{"compound": "amorphous Ga2O3", "system": "Ga atom (bonded to 4 O; 2.79 Å from the defect) at an O vacancy holding two H (charge 0; as two H on metals; the missing O was bonded to 3 Ga; nearest metals Ga at 1.8 Å, Ga at 1.8 Å, Ga at 2.5 Å, Ga at 3.1 Å and Ga at 3.5 Å)", "method": "LAK on r2SCAN geometries", "remark": "such values missed their lab check; a learned potential made the glass", "quadrupole coupling C_Q of ⁷¹Ga [MHz]": -19.6}
{"compound": "a-In–Ga–Zn–O with cation ratio In:Ga:Zn = 1:2:1", "system": "Ga atom (bonded to 4 O; 2.42 Å from the defect) at interstitial H (charge +1; as a hydroxyl; nearest metals Ga at 2.4 Å, Ga at 2.4 Å, Ga at 2.7 Å, Ga at 2.8 Å and Ga at 3.2 Å)", "method": "HSE06 on r2SCAN geometries", "remark": "such values missed their lab check; a learned potential made the glass; includes a lasting rearrangement of the glass", "quadrupole coupling C_Q of ⁷¹Ga [MHz]": 20.6}
{"compound": "amorphous In-Ga mixed oxide with a molar In-to-Ga ratio of 1:5", "system": "Ga atom (bonded to 4 O at 1.81 to 1.86 Å), defect-free, melt-quenched sample 1", "method": "HSE06 on r2SCAN geometries", "remark": "such values missed their lab check; a learned potential made the glass", "quadrupole coupling C_Q of ⁷¹Ga [MHz]": -20.4}
{"compound": "a-In–Ga–Zn–O with cation ratio In:Ga:Zn = 5:1:3", "system": "Ga atom (neighbours O at 1.81, 1.83, 1.83 and 1.92 Å; nearest metal Zn at 3.24 Å; 2.41 Å from the defect) at interstitial H (charge +1; as a hydroxyl; nearest metals Zn at 2.2 Å, Ga at 2.4 Å, In at 2.5 Å, In at 2.8 Å and In at 2.9 Å)", "method": "LAK on r2SCAN geometries", "remark": "such values missed their lab check; a learned potential made the glass", "quadrupole coupling C_Q of ⁷¹Ga [MHz]": 20.6, "field-gradient asymmetry η": 0.47}